Computed values

Fm-3m Pd(110) on I4/m Ga2Te5(101); r2SCAN+rVV10; closest atomic contact across the interface: 2.46 Å; dipole-induced potential shift at the interface: 0.0716 eV